Simulation summary

With PET-MAD-S 1.6 (machine-learned potential), we obtain for Ge3C [P63mc] an elastic constant C44 of 52.41 GPa, a Poisson's ratio (Hill average) of 0.242, a Vickers hardness (empirical estimate) of 8.960 GPa, a longitudinal speed of sound in a polycrystal of 5.583 km/s, a transverse speed of sound in a polycrystal of 3.255 km/s and an elastic Debye temperature of 417.7 K.

Calculations on Ag4Pt2InAl [P-6m2] with PET-OMAD-S (machine-learned potential) yield an elastic constant C44 of 17.95 GPa, a Poisson's ratio (Hill average) of 0.397, a longitudinal speed of sound in a polycrystal of 3.760 km/s, a transverse speed of sound in a polycrystal of 1.556 km/s and an elastic Debye temperature of 201.0 K.

Calculations on Nb5WC3 [P3m1] with DFT (PBEsol) yield an elastic constant C44 of 87.73 GPa, a Poisson's ratio (Hill average) of 0.297, a longitudinal speed of sound in a polycrystal of 6.588 km/s, a transverse speed of sound in a polycrystal of 3.537 km/s and an elastic Debye temperature of 493.2 K.

With DFT (PBEsol), we obtain for Fr2CuF5 [P4/mmm] (remark: doubtful) an elastic constant C44 of 14.74 GPa, a Poisson's ratio (Hill average) of 0.306, a longitudinal speed of sound in a polycrystal of 2.579 km/s, a transverse speed of sound in a polycrystal of 1.364 km/s and an elastic Debye temperature of 162.2 K.

With DFT (PBEsol), we obtain for Rb2CuF5 [P4/mmm] (remark: not the ground state; doubtful) an elastic constant C44 of 13.70 GPa, a Poisson's ratio (Hill average) of 0.281, a longitudinal speed of sound in a polycrystal of 3.343 km/s, a transverse speed of sound in a polycrystal of 1.845 km/s and an elastic Debye temperature of 233.0 K.

Calculations on Ta2Os [P-3m1] with SevenNet-l3i5 (machine-learned potential) yield an elastic constant C44 of 38.30 GPa, a Poisson's ratio (Hill average) of 0.414, a longitudinal speed of sound in a polycrystal of 4.181 km/s, a transverse speed of sound in a polycrystal of 1.605 km/s and an elastic Debye temperature of 211.2 K.

With MACE-MPA-0 (machine-learned potential), we obtain for BaMgGa [P4/nmm] an elastic constant C44 of 16.57 GPa, a Poisson's ratio (Hill average) of 0.261, a longitudinal speed of sound in a polycrystal of 3.239 km/s, a transverse speed of sound in a polycrystal of 1.842 km/s and an elastic Debye temperature of 192.7 K.

With SevenNet-0+D3(BJ) (machine-learned potential), we obtain for YHfSbO6 [P312] an elastic constant C44 of 73.01 GPa, a Poisson's ratio (Hill average) of 0.305, a longitudinal speed of sound in a polycrystal of 5.855 km/s, a transverse speed of sound in a polycrystal of 3.102 km/s and an elastic Debye temperature of 435.5 K.

With PET-OMat-S (machine-learned potential), we obtain for Cd6S5Te [P3m1] an elastic constant C44 of 14.38 GPa, a Poisson's ratio (Hill average) of 0.349, a longitudinal speed of sound in a polycrystal of 3.834 km/s, a transverse speed of sound in a polycrystal of 1.847 km/s and an elastic Debye temperature of 204.3 K.

Calculations on Pb5C4Ge [I-4m2] with PET-MAD-S 1.6 (machine-learned potential) yield an elastic constant C44 of 31.08 GPa, a Poisson's ratio (Hill average) of 0.311, a longitudinal speed of sound in a polycrystal of 3.457 km/s, a transverse speed of sound in a polycrystal of 1.810 km/s and an elastic Debye temperature of 217.6 K.

With optPBE-vdW, we obtain for AgIn2PSe2 [I-4m2] an elastic constant C44 of 17.83 GPa, a Poisson's ratio (Hill average) of 0.354, a longitudinal speed of sound in a polycrystal of 3.649 km/s, a transverse speed of sound in a polycrystal of 1.733 km/s and an elastic Debye temperature of 190.0 K.

With PET-MAD-S 1.6 (machine-learned potential), we obtain for Be4Zn4S5Se3 [P3m1] an elastic constant C44 of 38.10 GPa, a Poisson's ratio (Hill average) of 0.265, a longitudinal speed of sound in a polycrystal of 5.815 km/s, a transverse speed of sound in a polycrystal of 3.289 km/s and an elastic Debye temperature of 414.9 K.

With hybrid DFT (HSE06), we obtain for LiScAuAl [F-43m] an elastic constant C44 of 92.68 GPa, a Poisson's ratio (Hill average) of 0.226, a longitudinal speed of sound in a polycrystal of 5.168 km/s, a transverse speed of sound in a polycrystal of 3.076 km/s and an elastic Debye temperature of 399.0 K.

Calculations on Zr2ZnGa3 [R-3m] with PET-MAD-S 1.6 (machine-learned potential) yield an elastic constant C44 of 88.82 GPa, a Poisson's ratio (Hill average) of 0.183, a longitudinal speed of sound in a polycrystal of 5.346 km/s, a transverse speed of sound in a polycrystal of 3.331 km/s and an elastic Debye temperature of 427.4 K.

With MACE-MPA-0 (machine-learned potential), we obtain for V2MoZn [P4/nmm] an elastic constant C44 of 30.72 GPa, a Poisson's ratio (Hill average) of 0.379, a longitudinal speed of sound in a polycrystal of 5.552 km/s, a transverse speed of sound in a polycrystal of 2.452 km/s and an elastic Debye temperature of 339.2 K.

Calculations on Na2LiAs [P63/mmc] with PET-MAD-S 1.6+D3(BJ) (machine-learned potential) yield an elastic constant C44 of 19.23 GPa, a Poisson's ratio (Hill average) of 0.166, a longitudinal speed of sound in a polycrystal of 4.835 km/s, a transverse speed of sound in a polycrystal of 3.060 km/s and an elastic Debye temperature of 364.6 K.

With MACE-MPA-0 (machine-learned potential), we obtain for LaPt2PdSi2 [P-3m1] an elastic constant C44 of 45.60 GPa, a Poisson's ratio (Hill average) of 0.365, a longitudinal speed of sound in a polycrystal of 4.163 km/s, a transverse speed of sound in a polycrystal of 1.917 km/s and an elastic Debye temperature of 244.6 K.

Calculations on CdPb3SeTe3 [R3m] with SevenNet-l3i5 (machine-learned potential) yield an elastic constant C44 of 19.75 GPa, a Poisson's ratio (Hill average) of 0.327, a longitudinal speed of sound in a polycrystal of 2.856 km/s, a transverse speed of sound in a polycrystal of 1.448 km/s and an elastic Debye temperature of 151.8 K.

Calculations on Sr2AgGa3 [P-6m2] with SevenNet-0 (machine-learned potential) yield an elastic constant C44 of 10.84 GPa, a Poisson's ratio (Hill average) of 0.374, a longitudinal speed of sound in a polycrystal of 2.944 km/s, a transverse speed of sound in a polycrystal of 1.323 km/s and an elastic Debye temperature of 148.5 K.

With MACE-MPA-0 (machine-learned potential), we obtain for Mg3Y2Hf [P4/mmm] an elastic constant C44 of 49.06 GPa and a Poisson's ratio (Hill average) of 0.271.

Calculations on Ba2CaAu [P4/mmm] with PET-MAD-S 1.6 (machine-learned potential) yield an elastic constant C44 of 12.06 GPa, a Poisson's ratio (Hill average) of 0.243, a longitudinal speed of sound in a polycrystal of 2.688 km/s, a transverse speed of sound in a polycrystal of 1.566 km/s and an elastic Debye temperature of 148.6 K.

Calculations on Sr2PtAgN [P4/mmm] with PET-OMAD-S (machine-learned potential) yield an elastic constant C44 of 20.11 GPa, a Poisson's ratio (Hill average) of 0.290, a longitudinal speed of sound in a polycrystal of 3.748 km/s, a transverse speed of sound in a polycrystal of 2.040 km/s and an elastic Debye temperature of 242.0 K.

With PET-OMAD-S (machine-learned potential), we obtain for SrCdO2 [R-3m] an elastic constant C44 of 44.79 GPa, a Poisson's ratio (Hill average) of 0.325, a longitudinal speed of sound in a polycrystal of 5.013 km/s, a transverse speed of sound in a polycrystal of 2.554 km/s and an elastic Debye temperature of 348.6 K.

Calculations on MoRhPt [I4mm] with PET-OMAD-S (machine-learned potential) yield an elastic constant C44 of 139.8 GPa, a Poisson's ratio (Hill average) of 0.296, a longitudinal speed of sound in a polycrystal of 5.323 km/s, a transverse speed of sound in a polycrystal of 2.866 km/s and an elastic Debye temperature of 390.8 K.